Formula & Space group & Functional & Remark & Formation energy per atom [eV per atom] \\
\hline
Cu$_2$ZnSnO$_4$ & P1 & BLYP & doubtful: it includes the strain energy of another functional's geometry & -1.08 \\
Cs$_2$CuTe$_2$ & C2/m & vdW-DF & doubtful: it includes the strain energy of another functional's geometry & -0.75 \\
Cr$_6$AgSe$_8$ & R-3 & r2SCAN meta-GGA & - & -0.35 \\
HfTiNi$_2$Si$_2$ & Amm2 & r2SCAN meta-GGA & - & -0.32 \\
Mg$_4$La$_2$PtCd & Amm2 & AM05 & - & -0.39 \\
Na$_2$CdGeSe$_3$Te & Cm & SOGGA & - & -0.54 \\
TaSTe & F-43m & PET-OMat-S (machine-learned potential) & - & -0.68 \\
ScMnNS & P4/mmm & r2SCAN meta-GGA & - & -1.27 \\
Tl$_2$Te$_5$ & C2/c & rev-vdW-DF2 & doubtful: it includes the strain energy of another functional's geometry & -0.02 \\
Y6IrSe12 & R-3 & r2SCAN meta-GGA & - & -1.62 \\
TaCo & Pm-3m & PET-OMat-S (machine-learned potential) & not the ground state & -0.14 \\
ScRh$_4$In$_3$ & R-3m & vdW-DF3-opt1 & - & -0.65 \\
Sc$_2$CuGaO$_5$ & P3m1 & r2SCAN+rVV10 & - & -2.56 \\
As$_2$Te$_5$ & C2/m & r2SCAN+D3(BJ) & - & 0.05 \\
La$_2$MnCo$_3$P$_4$ & P-4m2 & r2SCAN meta-GGA & - & -0.89 \\
LaIr$_2$Sn$_2$ & I4/mmm & optB86b-vdW & doubtful: it includes the strain energy of another functional's geometry & -0.52 \\